Nb2Rh9Zn (space group #123)
functional: DFT-r2SCAN
Drude plasma energy ħΩ_p: 4.94 eV
RMS Fermi velocity: 4.49 ×10⁵ m/s
electrical resistivity times electron MFP: 9.71 ×10⁻¹⁶ Ω m²
minimum plasma frequency: 3.91 eV
ħω_p (max): 5.39 eV
figure of merit ρλ along the optimal transport axis: 8.17 ×10⁻¹⁶ Ω m²

LaSc3Ni8 (space group #156)
functional: DFT-r2SCAN
spectral reflectance R(λ) at 450 nm: 58 %
spectral reflectance R(λ) at 550 nm: 61 %
spectral reflectance R(λ) at 633 nm: 61 %
spectral reflectance R(λ) at 650 nm: 61 %

Sc2Pd8Au (space group #12)
functional: DFT-r2SCAN
ρλ along the worst axis: 19.4 ×10⁻¹⁶ Ω m²

Tl2PdCl6 (space group #225)
functional: r2SCAN + SOC
r2SCAN band gap with spin-orbit coupling: 1.02 eV